Calculated properties

| formula | case | functional | remark | result |
|---|---|---|---|---|
| amorphous Al67B33 oxynitride with 38% N | - | r2SCAN+rVV10 | a learned potential made the glass | ⟨Z*⟩ of Al 2.75 e; ⟨Z*⟩ of B 2.05 e; ⟨Z*⟩ of N -2.15 e; ⟨Z*⟩ of O -1.90 e |
| non-crystalline Si0.71Ba0.19P0.1O1.86 | - | r2SCAN+rVV10 | a learned potential made the glass | mass density ρm 3.12 g/cm^3 |
| amorphous Ge23Sb11Ag10Te56 | - | r2SCAN+rVV10 | a learned potential made the glass | phonon heat capacity Cv(100 K) in the harmonic approximation 0.182 J/g·K; phonon heat capacity Cv(150 K) in the harmonic approximation 0.202 J/g·K; phonon heat capacity Cv(200 K) in the harmonic approximation 0.210 J/g·K; phonon heat capacity Cv(250 K) in the harmonic approximation 0.214 J/g·K; phonon heat capacity Cv(300 K) in the harmonic approximation 0.216 J/g·K; phonon heat capacity Cv(400 K) in the harmonic approximation 0.219 J/g·K |
| non-crystalline Hf0.7La0.23Y0.07OxNy (N/(N+O) = 0.43) | - | r2SCAN+rVV10 | a learned potential made the glass | mass density ρm 8.50 g/cm^3 |
| non-crystalline O0.6364La0.1818Si0.1818 | niobium-on-lanthanum substitution, averaged over sites, EF = E_VBM, chemical potentials from bcc Nb and dhcp La | r²SCAN | the same calculation in HSE06 failed its lab check; a learned potential made the glass | formation energy in charge state +2 -0.98 eV; formation energy in charge state +1 1.67 eV; formation energy in charge state 0 5.05 eV; formation energy in charge state -1 9.12 eV |
| non-crystalline H0.5N0.18Si0.17C0.15 (mass density 1.943 g cm⁻³) | - | r2SCAN+rVV10 | a learned potential made the glass; this method failed its lab check; its conductivities tend to be low | diffuson thermal conductivity (Allen-Feldman) at 300 K 0.782 W m-1 K-1; heat diffusivity at 300 K 0.375 mm²/s |
| non-crystalline Ti0.3Ga0.29Ge0.21Si0.2O1.855 | - | r2SCAN+rVV10 | a learned potential made the glass; this method failed its lab check; its conductivities tend to be low | diffuson thermal conductivity (Allen-Feldman) at 300 K 0.766 W m-1 K-1; heat diffusivity at 300 K 0.354 mm²/s |
| non-crystalline Si0.65La0.3B0.05O1.825 | - | r2SCAN+rVV10 | a learned potential made the glass | phonon heat capacity Cv(100 K) in the harmonic approximation 0.213 J/g·K; phonon heat capacity Cv(150 K) in the harmonic approximation 0.312 J/g·K; phonon heat capacity Cv(200 K) in the harmonic approximation 0.393 J/g·K; phonon heat capacity Cv(250 K) in the harmonic approximation 0.458 J/g·K; phonon heat capacity Cv(300 K) in the harmonic approximation 0.512 J/g·K; phonon heat capacity Cv(400 K) in the harmonic approximation 0.591 J/g·K |